| crystal | case | theory | remark | areal density of contacts between aluminum in the film and titanium in the electrode [per nm²] | shortest distance from a film aluminum atom to an electrode titanium atom [angstrom] | average Al–Ti contact length (Al in the film, Ti in the electrode) [angstrom] |
|---|---|---|---|---|---|---|
| short-circuited TiC(111)/Al0.67Sc0.33N(0001)/TiC(111) capacitor with a wurtzite film and Ti-terminated electrodes | 8 cation planes thick, ordered alloy with zigzag chains of the rarer cation, rock-salt TiC strained to fit the film, abrupt single-domain model, at the interface that the polarization points away from | r2SCAN+rVV10 | not checked against measurements; the electrode is strained by up to 7.1% | 21.7 | 3.19 | 3.19 |